Calculated properties

Formula & Symmetry & Case & Method & Remark & Result \\
\hline
ε-CoSi & - & Be at the Si position, doped with 12.5% beryllium & r2SCAN meta-GGA & doubtful & a-axis length 4.370 angstrom; average distance from the impurity site to the 13 nearest atoms 2.499 angstrom; volume change per atom -0.897 % \\
ThSrNa2Te4 & P2/m & S at the Te position (next to 3 Na, 1 Sr and 2 Th), 1-in-16 replacement & HSE06 hybrid DFT & - & a-axis length 7.903 angstrom; unit-cell parameter b 4.581 angstrom; length of lattice vector c 7.975 angstrom; average distance from the impurity site to the 6 nearest atoms 3.240 angstrom; volume change per atom -1.197 % \\
MgLa3Pt2AuIn2 & Amm2 & - & r2SCAN meta-GGA & - & a-axis length 4.159 angstrom; unit-cell parameter b 13.53 angstrom; length of lattice vector c 7.775 angstrom \\
Zn4Cd3S3Te4 & R3m & - & r2SCAN meta-GGA & - & a-axis length 4.235 angstrom; length of lattice vector c 73.49 angstrom \\